Simulation summary

grain boundary diffusion of Hf along the Σ5 (310)[001] symmetric tilt grain boundary in fcc Cu was studied in PBEsol (remark: the same calculation in r2SCAN missed its lab check), where its E_m(Hf_Cu–V_Cu) along [001] equals 1.63 eV and its E_m(Hf_Cu–V_Cu) along [13̄0] equals 1.68 eV.